According to rev-vdW-DF2//r2SCAN+rVV10, the reaction [C4H9S]* + TiBr4 → Br* + [C4H9S]TiBr3 at a full inhibitor layer of butanethiol (bound by BuSH → C4H9S* + ½ H2; 5.7 per nm²) on bare Ru(0001) (1.57 nm² cell) (remark: not checked against measurements) has a ΔEr for non-interacting reactants going to non-interacting products of 1.39 eV.

At the optB88-vdW//r2SCAN+rVV10 level, the reaction N-H* + Ru(tmm)(CO)3 → N-Ru(CO)3(tmm·H)* (Ru(tmm)(CO)3 = tricarbonyl(trimethylenemethane)ruthenium) at a full inhibitor layer of phenol (bound by phenol → C6H5O* + H*; 1.7 per nm²), less one molecule per cell, on amorphous Si₃N₄, surface groups: 4.3 NH₂/nm² + 4.3 NH/nm² (1.16 nm² cell) (remark: not checked against measurements; its edge-sharing tetrahedra may be unusually reactive; one patch of a glass that a learned potential made; the slab has a lower form) shows an E(adsorbed products) − E(separated reactants) of -0.59 eV.

At the HSE06-D3(BJ)//r2SCAN+rVV10 level, the reaction O-H* + MoCl5 → O-MoCl4* + HCl at a full inhibitor layer of ethanol (bound by EtOH + OH* → C2H5O* + H2O; 3.4 per nm²), less one molecule per cell, on model native oxide of W: a-WO₃, 4.1 OH nm⁻² (1.46 nm² cell) (remark: not checked against measurements; one patch of a glass that a learned potential made) shows a ΔEr for non-interacting reactants going to non-interacting products of 0.56 eV.

At the HSE06-D3(BJ)//r2SCAN+rVV10 level, the reaction C2H3O2* + H2O → AcOH + OH* at a full inhibitor layer of acetic acid (bound by AcOH + OH* → C2H3O2* + H2O; 4.1 per nm²) on OH-terminated a-MoO₃ (4.1 OH/nm²) as a model for molybdenum native oxide (1.46 nm² cell) (remark: r2SCAN+rVV10 missed its lab check on layers' densities and losses; one patch of a glass that a learned potential made) shows a ΔEr for non-interacting reactants going to non-interacting products of -0.36 eV.

At the rev-vdW-DF2//r2SCAN+rVV10 level, the reaction HfCl4 → HfCl3* + Cl* at a full inhibitor layer of dichlorodimethylsilane (bound by SiMe2Cl2 + H* → SiC2H6Cl* + HCl; 3.3 per nm²), less one molecule per cell, on non-crystalline HfO₂ with 6.7 surface OH groups per square nanometer (1.19 nm² cell) (remark: not checked against measurements; one patch of a glass that a learned potential made) shows an E(adsorbed products) − E(separated reactants) of -0.60 eV.

At the rev-vdW-DF2//r2SCAN+rVV10 level, the reaction Mo(CO)6 → Mo(CO)5* + CO* at a full inhibitor layer of (dimethylamino)dimethyl(octyl)silane (bound by SiMe2(nOct)(NMe2) → SiC11H26N* + CH3*; 1.3 per nm²) on bare (110) face of tungsten (1.48 nm² cell) (remark: not checked against measurements; the inhibitors move aside, over an unknown barrier) shows an E(adsorbed products) − E(separated reactants) of -2.93 eV.

At the r2SCAN+rVV10 level, the reaction MoO2(acac)2 → MoO2(acac)* + acac* (MoO2(acac)2 = bis(acetylacetonato)dioxomolybdenum) on bare TiN(100) slab (1.78 nm² cell) (remark: not checked against measurements) shows an E(adsorbed products) − E(separated reactants) of -5.05 eV.

At the optB88-vdW//r2SCAN+rVV10 level, the reaction Ru(PhEt)(Et-chd) → Ru(PhEt)* + Et-chd (Ru(PhEt)(Et-chd) = (1-ethyl-1,4-cyclohexadiene)(ethylbenzene)ruthenium) on amorphous InGaZnO4 with 6.9 OH per nm² (1.16 nm² cell) (remark: not checked against measurements; one patch of a glass that a learned potential made; the slab has a lower form) shows an E(adsorbed products) − E(separated reactants) of -0.84 eV, a ΔEr for non-interacting reactants going to non-interacting products of 0.16 eV, an annealed-surface reaction energy, separated reactants to separated products of -0.10 eV and a ΔE_des (gaseous product) of 1.00 eV.

At the r2SCAN+rVV10 level, the reaction Ru(EtCp)2 → C14H17Ru* + H* (by C-H scission; Ru(EtCp)2 = bis(ethylcyclopentadienyl)ruthenium) on bare (110) face of tantalum (1.23 nm² cell) (remark: not checked against measurements) shows an E(adsorbed products) − E(separated reactants) of -4.95 eV.

According to optB88-vdW//r2SCAN+rVV10, the reaction RuCpEt(CO)2 → C9H9O2Ru* + H* (by C-H scission; RuCpEt(CO)2 = dicarbonyl(cyclopentadienyl)(ethyl)ruthenium) on bare Co(0001) (0.84 nm² cell) (remark: not checked against measurements) has an E(adsorbed products) − E(separated reactants) of -1.83 eV.

According to rev-vdW-DF2//r2SCAN+rVV10, the reaction Ru(acac)3 → Ru(acac)2* + acac* (Ru(acac)3 = tris(acetylacetonato)ruthenium) on clean distorted cubic-phase TaN(100) (1.54 nm² cell) (remark: not checked against measurements; a structure isn't fully relaxed; its electronic state is in doubt; the ideal slab's distortion is peculiar to this cell) has a ΔE_rxn (separated reactants → adsorbed products, surface annealed) of -7.47 eV.

According to rev-vdW-DF2//r2SCAN+rVV10, the reaction [C6H5N]H* + AlCl3 → [C6H5N]AlCl2* + HCl at a full inhibitor layer of aniline (bound by aniline → C6H6N* + ½ H2; 2.6 per nm²) on bare (110) face of molybdenum (1.54 nm² cell) (remark: not checked against measurements) has a ΔEr for non-interacting reactants going to non-interacting products of 0.74 eV.

At the HSE06-D3(BJ)//r2SCAN+rVV10 level, the reaction MoCl5 → MoCl4* + Cl* (opening one of the surface's Si-Ge bonds) on Si0.5Ge0.5(100)-(2×1), with one H on each dimer atom (1.22 nm² cell) (remark: not checked against measurements; one random arrangement of the alloy; other bonds change too) shows a ΔE_rxn (separated reactants → adsorbed products, surface annealed) of -1.76 eV.

According to optB88-vdW//r2SCAN+rVV10, the reaction C4H7O2* + H2 → nPrCOOH + H* at a full inhibitor layer of butanoic acid (bound by nPrCOOH + OH* → C4H7O2* + H2O; 3.4 per nm²) on non-crystalline SiO₂ with 4.1 surface OH groups per square nanometer (1.45 nm² cell) (remark: r2SCAN+rVV10 missed its lab check on layers' densities and losses; one patch of a glass that a learned potential made; the slab has a lower form) has an E(adsorbed products) − E(separated reactants) of 0.53 eV, a ΔEr for non-interacting reactants going to non-interacting products of 1.63 eV and a ΔE_des (gaseous product) of 1.10 eV.

According to r2SCAN+rVV10, the reaction Si3H8 → SiH(SiH3)2* + H* on bare Ge(100) slab with buckled Ge–Ge dimers in p(2×2) periodicity (1.28 nm² cell) (remark: not checked against measurements) has an E(adsorbed products) − E(separated reactants) of -2.07 eV.

At the r2SCAN+rVV10 level, the reaction O-[C3H9Si]* + HfCl4 → O-HfCl3* + [C3H9Si]Cl at a full inhibitor layer of (dimethylamino)trimethylsilane (bound by SiMe3(NMe2) + H* → SiC3H9* + C2H7N; 2.3 per nm²) on hydroxylated rutile SnO2(110), with 4.7 terminal OH and 4.7 bridging OH per nm² (1.29 nm² cell) (remark: not checked against measurements; sensitive to the slab's thickness) shows an E(adsorbed products) − E(separated reactants) of -0.23 eV and a ΔEr for non-interacting reactants going to non-interacting products of -0.25 eV.